Calculated properties

Compound  Space group  System  Theory  Remark  Result
gas-phase protolysis NbH3Cp2 + N2H4 → NbH2(NH2NH)Cp2 + H2  -  -  ωB97X-D3(BJ)  -  298 K reaction entropy at 1 bar -35.0 J/(mol K); ΔZPE_rxn -20.9 kJ/mol
H<sub>2</sub> on PF<sub>3</sub>/Ru(0001) at a precoverage of 2.9 PF<sub>3</sub>/nm²  -  cell cross-section 1.02 nm^2  r2SCAN+rVV10//rev-vdW-DF2  the same calculation in rev-vdW-DF2 missed its lab check on clean surfaces  adsorption energy (negative values indicate binding) -0.70 eV
the aqueous oxidation of the Si-Si bond of SiH2F-SiH3 (a cluster model of silicon) by peracetic acid with HF  -  3 further explicit waters, etchant at 1 mol/L, its parts already together, multistep oxidation  LC-ωPBE-D3(BJ)/SMD//B3LYP-D4  this method missed its lab check; in ωB97M-V/SMD it lies below a neighboring minimum, so is no barrier from that side  free energy of TS1 (Si–O formation with H transfer) relative to the isolated reactants at 25 °C 27.1 kJ/mol
α-quartz silicon dioxide  -  Li<sub>i</sub>–Mg<sub>Si</sub> center, net magnetization 1 μB (q = +2), 2 μB (q = +1), metastable geometry for q = +1  HSE06 hybrid DFT  it has rearranged away from the named sites; the same atoms are lower as another defect; a lower electronic state was found; such values missed their lab check  lattice relaxation energy in charge state +1, starting from the relaxed structure of charge state +2 4.74 eV
amorphous InGaZnO4  -  In atom (bonded to 4 O; 3.89 Å from the defect) at an O vacancy holding one H (charge -1; as H on metal; the missing O was bonded to 3 In and 1 Zn; nearest metals In at 1.7 Å, Zn at 1.7 Å, In at 2.1 Å, In at 2.5 Å and Ga at 3.6 Å)  r2SCAN meta-GGA  such values missed their lab check, which had only other elements; a learned potential made the glass; it may ionize in a larger cell; metals trap two of the electrons, and in HSE06 such forms are almost never as stable as charge +1  ¹¹⁵In NMR quadrupolar coupling parameter C_Q 188 MHz; EFG asymmetry parameter η 0.29
the reaction SiH2Cl2* → SiHCl2* + H* on Si-terminated NbSi2(10-12) precovered with 5.2 I per nm²  -  1.53 nm² cell  rev-vdW-DF2  this method missed its lab check on clean surfaces' barriers; the layer rearranges into a higher form than its reference, and a lower one may exist; the barrier may be far too high, as the top wasn't joined to the reactant; no saddle, as the path falls straight to the products  peak energy of the proposed pathway relative to the adsorbed products at infinite separation 0.69 eV
MgCl<sub>2</sub>(10-14) slab  -  ligand transfer Cl* + Hacnac → acnac* + HCl (acnac = 4-iminopent-2-en-2-olate), which hands acnac to a top Mg atom (originally bonded to 5 Cl), 1.56 nm^2 surface supercell  RPBE//r2SCAN+rVV10  not checked against measurements; the product has a lower form  ΔE (separated reactants → separated products) 1.07 eV; energy to desorb the gaseous product -0.16 eV
4H-silicon carbide  P6<sub>3</sub>mc  vanadium replacing silicon adjacent to chlorine replacing carbon, on the quasi-cubic site of C and the quasi-cubic site of Si, net spin 3 μB at charge +1 and 2 μB at charge 0  r2SCAN meta-GGA  the spin is unsure  total mass-weighted distortion ΔQ (+1/0) 0.97 amu^½ Å; ΔR<sub>max</sub> between charge states +1 and 0 0.14 Å
B diffusion along the coincidence interface of Ir(111) with Si-terminated 3C-SiC(111)  -  matched at 4:3 surface cells, rotated by 30°, SiC strained by 1.9% and 1.9%  RPBE  the same calculation in r2SCAN missed its lab check; an idealized interface  E<sub>m</sub> of interstitial B along [-101] 1.99 eV; E<sub>m</sub> of interstitial B along [1-21] 1.99 eV
aluminum nitride  -  Ca<sub>Al</sub>–Be<sub>Al</sub> center, charge -1, spin 1/2, about C1 symmetry, nucleus: Al with 4 N at 1.88 to 1.90 Å, 4.35 Å from the atom with the most spin  PBEsol on HSE06 geometries  -  ²⁷Al quadrupolar coupling constant 1.63 MHz; N↑ − N↓ in the atom's Voronoi cell 0.012 electrons
gaseous Ta(O)H  -  name: hydridooxotantalum  binary-encounter-Bethe (BEB) theory on G0W0 levels//ωB97X-D3(BJ)  not checked against measurements; a ground state's spin is unsure  maximum total ionisation cross section by electron impact 7.88 Å²; peak position of the electron-impact ionization cross section 68 eV
amorphous phase of Nb<sub>2</sub>O<sub>5</sub>  -  one H2O molecule  r2SCAN+rVV10  not checked against measurements; a learned potential made the glass; for the intact gas, which may also react with the glass; in some cells one of the path's saddles is unconfirmed, so the barrier may be too low, or a lower path may be missing, or what the saddle joins is unconfirmed, or the barrier is only a lower bound for its path, or counted from a lower form of the glass, or the energy may include a settling of the glass  median migration energy E<sub>m</sub> of 5 model cells (deepest site to the peak of the lowest-barrier path across the glass) 1.40 eV; migration energy E<sub>m</sub> including zero-point energy (highest point of the easiest path across the glass, relative to the most stable site, 5-cell median) 1.40 eV
clean Si(001)-2×1, with its top layer of As  -  reaction Ga (adatom) + As (top layer) → Ga (top layer) + As (adatom) (an adatom's exchange into the top layer), 2.36 nm² cell  transition-state theory on rev-vdW-DF2//r2SCAN+rVV10  not checked against measurements  base-10 logarithm of the barrier-crossing rate constant in s⁻¹ at 400 °C 1.6; base-10 logarithm of the barrier-crossing rate constant in s⁻¹ at 600 °C 4.1; base-10 logarithm of the barrier-crossing rate constant in s⁻¹ at 800 °C 5.7; base-10 logarithm of the barrier-crossing rate constant in s⁻¹ at 1000 °C 6.8
B_Si + H near the SiO<sub>2</sub>/Si(001) interface (model 2)  -  d<sub>int</sub> = 0.6 Å (in a-SiO<sub>2</sub>, from interface #1)  HISS  one site in one model; shallow levels aren't counted  stable charge state throughout the Si band gap 0.00 e
gas-phase ligand exchange between Cu(acac)2 and Al(C<sub>2</sub>H<sub>5</sub>)<sub>3</sub> to give Cu(C<sub>2</sub>H<sub>5</sub>)(acac) and Al(C<sub>2</sub>H<sub>5</sub>)<sub>2</sub>(acac)  -  acac: acetylacetonate  ωB97M-V//ωB97X-D3(BJ)  not checked against measurements; a far lower saddle may exist  doublet-path TS enthalpy at 298 K, elementary step 1 of 2, from separated reactants -24.9 kJ/mol
atomic H adsorbed on Si-terminated CoSi2(111) precovered with 3.4 acac per nm²  -  1.49 nm² cell, acac: acetylacetonate  rev-vdW-DF2  the surface itself rearranges; the layer rearranges into a lower form than its reference  net Bader charge of the adsorbate -0.28 e; adsorbate-induced work function change -0.03 eV; highest harmonic vibrational frequency of the adsorbate 1910 cm⁻¹
clean W(110)  -  surface W atom (bonded to 10 W, and to Si of the adsorbate; level with the adsorbate-free surface's top heavy atom) beside reacted Si(nPr)(OMe)3 (split into C5H13O2Si (on W) and CH3O (on W)), surface coverage 0.67 nm⁻²  r2SCAN+rVV10  other products may be lower  min. W-W bond distance 2.69 Å; longest W–W bond 3.20 Å; bond length between surface W and adsorbate Si 2.52 Å
scission of surface-bound OCHC(C)CHO into surface-bound CCCHO and HCO on Ir(100)  -  -  RPBE//rev-vdW-DF2  not checked against measurements  reaction energy relative to isolated adsorbed species, without coadsorbate interactions 0.30 eV
gas-phase dissociative electron attachment e⁻ + LaCl3(OMe2) → LaCl2(OMe2)⁻ + Cl  -  -  CCSD(T)//ωB97X-D3(BJ)  not checked against measurements; spin-contaminated  0 K thermochemical threshold energy 4.75 eV
bilayer of MoSiGeN4 (N-Ge-N-Mo-N-Si-N from the bottom) on MoSi2N4 midway between AbBcBbA BaAcAaB and AbBcBbA CbBaBbC stacking  -  bottom-up stacking notation, uppercase anions, strained into a commensurate 1×1 cell  DFT-LDA  not checked against measurements  total energy minus that of the AbBcBbA BaAcAaB stacking 31.56 meV per unit cell; vertical separation between the closest atomic planes of neighboring layers 3.041 Å; potential step ΔV (upper minus lower vacuum) 570.7 mV
bare GaN(10-10)  -  ordered monolayer of the sulfonic acid C10H5F17O3S (R-SO3H → RSO3* + H*, R = 1H,1H,2H,2H-perfluorodecyl, H* on a surface anion), 2.03 molecules per nm², 1 per cell  BEEF-vdW on rev-vdW-DF2 geometries  this kind of calculation missed its lab check; such changes were mostly too negative  change in work function after coating, taken as the vacuum-level step with band bending neglected 0.52 eV
Co(Me-amd)2 adsorbed on Co/Si-terminated CoSi(100) precovered with 2.6 Me-amd per nm²  -  1.56 nm² cell, Me-amd: N,N'-dimethylacetamidinate  rev-vdW-DF2  this method missed its lab check on clean surfaces; the surface itself rearranges; the layer rearranges into a higher form than its reference, and a lower one may exist  adsorption energy (negative values indicate binding) -1.11 eV; weakening of adsorption relative to the clean surface (positive if weaker) 3.75 eV
InSb(110) surface without adsorbates  -  reaction Zn(C2H5)2(g) → ZnC2H5* + C2H5* (dissociative adsorption; ZnC2H5 goes to the Sb atom and C2H5 to the In atom) at two bonded surface atoms (bare In and bare Sb), periodic surface cell, 1.80 nm²  r2SCAN+rVV10  this method missed its lab check on barriers  barrier height referenced to the adsorbed state 0.48 eV; saddle-point energy relative to the separated reactants -0.44 eV; energy barrier of the reverse step 0.59 eV; overall energy barrier (largest rise from any state to a later one) 0.48 eV
amorphous Y2O3  -  one He atom, at one cell's bottleneck, in a ring of 3 Y and 3 O atoms, centred 1.92 Å from the nearest atom of the undisturbed glass, closest contact He to O 2.08 Å  r2SCAN on r2SCAN+rVV10 geometries  not checked against measurements; a learned potential made the glass; bonds of the glass change  activation energy of permeability (peak of the lowest-barrier path across the glass, gas-phase reference) 1.43 eV; diffusion barrier (highest point on the lowest-barrier path through the glass, relative to the lowest-energy site) 0.98 eV